First-principles data

gaseous Cr(C6H6)(CO), name: (benzene)(carbonyl)chromium / ωB97M-V//ωB97X-D3(BJ) (remark: not checked against measurements) / adiabatic ionization energy 5.11 eV
gaseous GeMe2(dmp), name: (3-dimethylaminopropyl)dimethylgermanium / ωB97M-V//ωB97X-D3(BJ) (remark: not checked against measurements) / adiabatic ionization energy 4.04 eV
gaseous CrO2(OEt), name: ethoxodioxochromium / ωB97M-V//ωB97X-D3(BJ) (remark: not checked against measurements) / adiabatic ionization energy 9.84 eV
gaseous Cr(CO)3(PF3), name: tricarbonyl(trifluorophosphine)chromium / ωB97M-V//ωB97X-D3(BJ) (remark: not checked against measurements; a ground state's spin is unsure) / adiabatic ionization energy 6.30 eV
gaseous VCl2(OSiMe3), name: dichloro(trimethylsiloxo)vanadium / ωB97M-V//ωB97X-D3(BJ) (remark: not checked against measurements) / adiabatic ionization energy 8.38 eV
gaseous WF5(NiPr2), name: (diisopropylamido)pentafluorotungsten / B2GP-PLYP-D3(BJ)//ωB97X-D3(BJ) (remark: not checked against measurements; the ion is at best metastable) / adiabatic ionization energy 9.02 eV
gaseous WCl4(OiPr)2, name: tetrachlorodiisopropoxotungsten / PBE0-D3(BJ)//ωB97X-D3(BJ) (remark: not checked against measurements; the ion is at best metastable) / adiabatic ionization energy 9.02 eV
gaseous LaCl(NHtBu), name: (tert-butylamido)chlorolanthanum / ωB97M-V//ωB97X-D3(BJ) (remark: not checked against measurements) / adiabatic ionization energy 4.99 eV
gaseous SnCl3(OSiH3), name: trichloro(siloxo)tin / CCSD(T)//ωB97X-D3(BJ) (remark: not checked against measurements; the ion is at best metastable) / adiabatic ionization energy 10.70 eV
gaseous SbCl2(NEtMe), name: dichloro(ethylmethylamido)antimony / r2SCAN-D4//ωB97X-D3(BJ) (remark: not checked against measurements; the ion is at best metastable) / adiabatic ionization energy 7.78 eV
gaseous TeH(NEt2), name: (diethylamido)hydridotellurium / B2GP-PLYP-D3(BJ)//ωB97X-D3(BJ) (remark: not checked against measurements; the ion is at best metastable) / adiabatic ionization energy 7.23 eV
gaseous AlCl2(hmds), name: (bis(trimethylsilyl)amido)dichloroaluminium / ωB97M-V//ωB97X-D3(BJ) (remark: not checked against measurements) / adiabatic ionization energy 8.50 eV / adiabatic electron affinity 0.71 eV / anion vertical detachment energy 2.14 eV